Calculated properties

We ran HSEsol on the (010) surface of SrRhBi in P21/m (9.0 Å film) (remark: doubtful: it includes the strain energy of another functional's geometry) and found that its γ_surf is 0.98 J/m2. When an As dopant on a Se site (As_{Se}) in Ga2Se2Te in I41md (on 1 of 12 sublattice sites) is calculated with r2SCAN+D4 (remark: doubtful: it includes the strain energy of another functional's geometry), the energy of substitution is 1.73 eV. We ran DFT (r2SCAN) on a Sb dopant on a Te site (Sb_{Te}) (site 3 of 7) in Zn2Hg4CdTe7 in Imm2 (on 1 of 14 sublattice sites) and found that its energy of substitution is 1.27 eV. When the (11-20) face of NiRu in P3m1 (t_film = 3.9 Å) is calculated with HSEsol, the mean density of states in a window of roughly ±0.2 eV centred on EF is 0.366 states/eV per atom, the degree of spin polarisation around EF is -3.87 % and the highest spin moment of any atom is 1.682 μ_B. When NiSr2O4 in I4/mmm is calculated with PET-OMat-S (machine-learned potential), the V/N is 13.5 Å³/atom. We ran DFT-PBEsol on S substituting for I (2-fold site) in a sheet of PdTeI2 (6.25% S) (remark: doubtful) and found that its work function Φ is 5.76 eV. When the (11-20) face of CdNa4As2 in R-3m (t_film = 10.2 Å) is calculated with DFT-PBEsol, the γ_surf is 0.36 J/m2. We ran DFT-PBEsol on the (101) face of Ir2Mo in I41/amd (t_film = 7.6 Å) and found that its γ_surf is 3.62 J/m2. We ran hybrid DFT (HSE06) on a neutral missing Zr atom (v_{Zr}) in AlZr4As in P4/mcc (24-atom cell, μi = μi(pure element)) (remark: doubtful: it includes the strain energy of another functional's geometry) and found that its formation energy E_f is 4.02 eV. We ran r2SCAN+D3(BJ) on InSb2S4Cl in C2/m and found that its mean interatomic distance between chlorine and its 2 nearest neighbouring atoms is 2.688 Å. We ran SCAN+rVV10 on tungsten dioxide (WO2) in Fm-3m and found that its mean density of states in a window of roughly ±0.4 eV centred on EF is 1.279 states/eV per atom. We ran DFT (LDA) on an Au dopant on a Ni site (Au_{Ni}) (site 2 of 2) in SnInNi6 in P-6m2 (on 1 of 18 sublattice sites) (remark: doubtful: it includes the strain energy of another functional's geometry) and found that its energy of substitution is 0.40 eV.